Within ωB97M-V//PBE0-D3(BJ), the gas-phase reaction H2O2 → 2 OH (remark: not checked against measurements) is found to have a molar enthalpy of reaction at 298 K of 205.6 kJ mol⁻¹.